We ran DFT-PBEsol on randomly placed Al atoms on Mo sites in Mo2N (space group I41/amd) (6.2 per 100 lattice sites, or 9% of the Mo sites) (remark: the perfect host distorts too; even the perfect host changes shape in PBEsol, so it may not keep this structure) and found that its shortest Al–Al distance is 2.82 Å, its closest Al···N contact is 1.95 Å, its closest Al···Mo contact is 2.66 Å, its shortest N–N distance is 2.72 Å, its closest N···Mo contact is 2.05 Å and its shortest Mo–Mo distance is 2.60 Å.

We ran PBE0-D3(BJ) on the gas-phase reaction TiCp(NMe2)3 → TiCp(NMe2)2 + NMe2 (remark: not checked against measurements) and found that its bond dissociation energy at 298 K (as an enthalpy) is 256.2 kJ mol⁻¹ and its entropy of reaction, ΔS_rxn (T = 298 K, P = 1 bar) is 202 J/(mol K).

We ran LC-ωPBE-D3(BJ)/SMD//B3LYP-D4 with no outer waters and a literature proton hydration energy on the aqueous equilibrium [GeCl4(OH)(H2O)]⁻ ⇌ [GeCl4(OH)2]²⁻ + H⁺ (remark: the same calculation in ωB97M-V/SMD missed its lab check; the method's mean absolute error on like measurements is 4.1 log units) and found that its acidity constant pK_a at 25 °C is 5.9.

When one Ar atom in Si3N4 glass (passing through a ring of 7 Si and 7 N at one periodic cell's bottleneck, centred 1.15 Å from the nearest atom of the undisturbed structure, closest contact 2.51 Å between Ar of the gas and N of the glass) is calculated with transition-state theory on r²SCAN+rVV10 (remark: not checked against measurements; a learned potential made the glass; bonds of the glass change; a lower path may be missing; uncertain by an order of magnitude or more; a real film may be far more permeable), the log₁₀[P/(mol m⁻¹ s⁻¹ Pa⁻¹)] (that cell, dilute gas, 25 °C) is -137.2, the log₁₀[P/(mol m⁻¹ s⁻¹ Pa⁻¹)] (that cell, dilute gas, 200 °C) is -91.8, the log₁₀[P/(mol m⁻¹ s⁻¹ Pa⁻¹)] (that cell, dilute gas, 400 °C) is -68.8 and the log₁₀[P/(mol m⁻¹ s⁻¹ Pa⁻¹)] (that cell, dilute gas, 900 °C) is -45.6.

When shear displacement of 1/6[11-2] across the (111) slip plane in copper (space group Fm-3m, No. 225) (in-plane biaxial strain of +2% (positive = tensile)) is calculated with RPBE on r²SCAN geometries (remark: not checked against measurements), the unstable stacking fault energy γ_usf with relaxation only normal to the slip plane is 168 mJ/m² and the generalised stacking fault energy at complete slip, with relaxation restricted to the normal direction is 44.7 mJ/m².

When the aqueous equilibrium [GeCl3(OH)2]⁻ + H2O ⇌ [GeCl3(OH)3]²⁻ + H⁺ is calculated with ωB97M-V/SMD//B3LYP-D4 with no outer waters and a literature proton hydration energy (remark: this method missed its lab check; the method's mean absolute error on like measurements is 4.1 log units), the acidity constant pK_a at 25 °C is 11.1 and the standard Gibbs energy of reaction (ΔrG°) at 25 °C is 63.6 kJ mol⁻¹.

We ran HISS + transition-state theory with a kT/h prefactor on an O vacancy near the interface of amorphous Al2O3 on amorphous InGa3Zn2O8 (5.2 Å into the amorphous Al2O3 from interface 1, total charge +2, reaction: H in the O vacancy + H on a nearby anion → the vacancy + H2) (remark: one path at one site in one model; the H2 is bound to the site; the reactants have a lower arrangement; not checked against measurements) and found that its log₁₀ of the forward reaction rate (s⁻¹) including zero-point energy at 125 °C is -0.6 and its log₁₀ of the forward reaction rate (s⁻¹) including zero-point energy at 400 °C is 5.2.

When the formation of cyclo[CH2CH2CH2CHCH2CH2CHCH]* and H* from cyclo[CH2CH2CH2CH2CH2CH2CHCH]* on the Si termination of IrSi(011) (lattice constants b < a < c) is calculated with rev-vdW-DF2, the d(C–H) at the transition state for the bond being cleaved is 2.02 Å, the abs(ν_imag) at the TS, rigid slab is 484 cm-1, the total net Bader charge of the adsorbed species in the TS geometry is -1.02 e and the ΔE_ZPE‡ for the forward reaction is -0.22 eV.

We ran CCSD(T) with measured sublimation enthalpies on solid ruthenium formation via RuF5(g) + 5/2 H2O(g) → Ru(s) + 5/4 O2(g) + 5 HF(g) and found that its reaction enthalpy at 298 K is 0.22 eV.

When Ta(HF)NF2* on the N-terminated ε-TaN(10-11) surface is calculated with rev-vdW-DF2 (remark: this method missed its lab check; some starts fell apart, so it may be short-lived), the formation energy relative to Ta(s), HF(g), NH3(g) and H2(g) is -5.74 eV.

We ran r²SCAN+rVV10 on Pt6 cluster adsorbed on clean TiN(100) (most stable 3D or vertical isomer) and found that its minimum Pt-Pt interatomic distance in the cluster is 2.52 Å, its shortest distance to a surface N atom is 2.00 Å, its cluster net charge from Bader analysis is -1.80 e, its Σm_Hirshfeld over the cluster atoms (spin only) is 0.0 μB and its E_adh (vs. isolated cluster at its as-adsorbed geometry, positive if bound) is 13.36 eV.

When an unsupported 8-cation-layer (011) slab cleaved from ferroelectric o-Hf0.5Zr0.5O2 (Pca21) (polar axis along c, alternating Hf/Zr layers, 1 OH⁻ added to the positive face and 1 H⁺ to the negative face per 1×2 cell (75 Å²)) is calculated with r²SCAN+rVV10 (remark: not checked against measurements), the layer-averaged bond length for cation layer 7 (layer 1 at the positive polar face) is 2.116 Å and the layer-averaged bond length for cation layer 8 (layer 1 at the positive polar face) is 2.066 Å.